First-principles data

When Ca4SiGeO8 [F222] is calculated with HSE06 hybrid DFT, the mass density is 3.392 g/cm3, the average nearest-neighbour interatomic distance is 1.872 Å, the unit cell dimension a is 6.243 Å, the cell length b is 9.991 Å, the c-axis lattice parameter is 12.21 Å and the mean bond length at the Ca site for 6-fold coordination is 2.391 Å.